DFT results

formula & case & method & remark & vacuum-level step of the doped film minus that of the undoped film (each as the originally higher-level face minus the other) [eV] \\
\hline
T-phase (P42/nmc) Hf$_{0.5}$Zr$_{0.5}$O$_{2}$ (101) film with 6 layers of metal ions and vacuum on both sides & indexed on a 3.6 × 3.6 × 5.2 Å cell, Hf and Zr in alternate planes, with 2 H2O taken up on each face, doped with 1 Ti for Hf per 45 Å² cell, dopants in the second cation layer at the face with the higher vacuum level before doping & r²SCAN on r²SCAN+rVV10 geometries & not checked against measurements; sensitive to the arrangement of H & -0.03 \\